Calculated properties

1. LaNa3O3 (space group Pm-3m), start: r²SCAN: G0W0@r2SCAN lowest direct r2SCAN+G0W0 bandgap 2.74 eV, difference between the direct and fundamental band gaps (G0W0 from r2SCAN) 0.00 eV
2. As4Ca3In2 (space group Pnnm), start: r²SCAN: G0W0@r2SCAN lowest direct r2SCAN+G0W0 bandgap 1.07 eV, difference between the direct and fundamental band gaps (G0W0 from r2SCAN) 0.00 eV
3. TeI2 (tellurium diiodide) (space group P21/c), start: r²SCAN: G0W0@r2SCAN lowest direct r2SCAN+G0W0 bandgap 1.57 eV, difference between the direct and fundamental band gaps (G0W0 from r2SCAN) 0.20 eV
4. rhombohedral Al4C3 (space group R-3m): G0W0@r2SCAN lowest direct r2SCAN+G0W0 bandgap 3.11 eV, difference between the direct and fundamental band gaps (G0W0 from r2SCAN) 0.71 eV
5. Cs2Pt3S4 (space group Fmmm), start: r²SCAN: G0W0@r2SCAN lowest direct r2SCAN+G0W0 bandgap 2.90 eV, difference between the direct and fundamental band gaps (G0W0 from r2SCAN) 0.12 eV
6. GaInMgTe4 (space group I-4), start: r²SCAN: G0W0@r2SCAN lowest direct r2SCAN+G0W0 bandgap 2.64 eV, difference between the direct and fundamental band gaps (G0W0 from r2SCAN) 0.00 eV
7. RbKS (space group Pnma): G0W0@r2SCAN lowest direct r2SCAN+G0W0 bandgap 4.30 eV, difference between the direct and fundamental band gaps (G0W0 from r2SCAN) 0.00 eV
8. AgAlC6Cs2 (space group Amm2): G0W0@r2SCAN lowest direct r2SCAN+G0W0 bandgap 5.29 eV, difference between the direct and fundamental band gaps (G0W0 from r2SCAN) 0.37 eV
9. KNaPtS2 (space group Cmc21), start: r²SCAN: G0W0@r2SCAN lowest direct r2SCAN+G0W0 bandgap 3.40 eV, difference between the direct and fundamental band gaps (G0W0 from r2SCAN) 0.53 eV
10. CdPt(BO3)2 (space group R-3), start: r²SCAN: G0W0@r2SCAN lowest direct r2SCAN+G0W0 bandgap 4.47 eV, difference between the direct and fundamental band gaps (G0W0 from r2SCAN) 0.00 eV
11. Be2CF2O3 (space group Pba2), start: r²SCAN: G0W0@r2SCAN lowest direct r2SCAN+G0W0 bandgap 11.02 eV, difference between the direct and fundamental band gaps (G0W0 from r2SCAN) 0.33 eV
12. As2Cs2Pt (space group Cmcm), start: r²SCAN: G0W0@r2SCAN lowest direct r2SCAN+G0W0 bandgap 1.35 eV, difference between the direct and fundamental band gaps (G0W0 from r2SCAN) 0.10 eV
13. F4HgPb (space group I41/amd), start: r²SCAN: G0W0@r2SCAN lowest direct r2SCAN+G0W0 bandgap 4.90 eV, difference between the direct and fundamental band gaps (G0W0 from r2SCAN) 0.08 eV
14. BeP2O6 (space group I-42d): G0W0@r2SCAN lowest direct r2SCAN+G0W0 bandgap 10.31 eV, difference between the direct and fundamental band gaps (G0W0 from r2SCAN) 0.00 eV
15. Ag5O4PSe (space group P4/nmm): G0W0@r2SCAN lowest direct r2SCAN+G0W0 bandgap 1.83 eV, difference between the direct and fundamental band gaps (G0W0 from r2SCAN) 0.30 eV
16. BiCaCs (space group P4/nmm), start: r²SCAN: G0W0@r2SCAN lowest direct r2SCAN+G0W0 bandgap 2.20 eV, difference between the direct and fundamental band gaps (G0W0 from r2SCAN) 0.13 eV
17. CaO2 (calcium peroxide) (space group Pna21), start: r²SCAN: G0W0@r2SCAN lowest direct r2SCAN+G0W0 bandgap 7.04 eV, difference between the direct and fundamental band gaps (G0W0 from r2SCAN) 0.00 eV
18. PbBi2O4Br2 (space group Ccce), start: r²SCAN: G0W0@r2SCAN lowest direct r2SCAN+G0W0 bandgap 2.41 eV, difference between the direct and fundamental band gaps (G0W0 from r2SCAN) 0.48 eV
19. TlI (thallium(I) iodide) (space group Cmcm), start: r²SCAN: G0W0@r2SCAN lowest direct r2SCAN+G0W0 bandgap 3.27 eV, difference between the direct and fundamental band gaps (G0W0 from r2SCAN) 0.00 eV [measured: band gap = 2.79 eV]
20. B2Be2O5 (space group Cmc21), start: r²SCAN: G0W0@r2SCAN lowest direct r2SCAN+G0W0 bandgap 11.33 eV, difference between the direct and fundamental band gaps (G0W0 from r2SCAN) 0.22 eV
21. BeNNa (space group Cmce), start: r²SCAN: G0W0@r2SCAN lowest direct r2SCAN+G0W0 bandgap 3.24 eV, difference between the direct and fundamental band gaps (G0W0 from r2SCAN) 0.10 eV
22. KLiSe (space group P4/nmm), start: r²SCAN: G0W0@r2SCAN lowest direct r2SCAN+G0W0 bandgap 4.55 eV, difference between the direct and fundamental band gaps (G0W0 from r2SCAN) 0.00 eV
23. As2O3Se2Sr2 (space group C2/c), start: r²SCAN: G0W0@r2SCAN lowest direct r2SCAN+G0W0 bandgap 3.94 eV, difference between the direct and fundamental band gaps (G0W0 from r2SCAN) 0.09 eV
24. AgO2Sr (space group C2/m): G0W0@r2SCAN lowest direct r2SCAN+G0W0 bandgap 1.82 eV, difference between the direct and fundamental band gaps (G0W0 from r2SCAN) 0.16 eV